First-principles data

LAK on r2SCAN geometries run on amorphous InGaZnO4 (a-InGaZnO4), O atom (bonded to 1 Ga and 3 Zn; to 1 In, 1 Ga and 3 Zn without the defect; 2.77 Å from the defect) at an O vacancy (charge +2; the missing O was bonded to 2 In, 1 Ga and 1 Zn; nearest metals Ga at 2.2 Å, Zn at 2.4 Å, In at 2.4 Å, In at 3.0 Å and Zn at 3.4 Å) (remark: such values missed their lab check; a learned potential made the glass) finished: C_Q(¹⁷O) = 2.33 MHz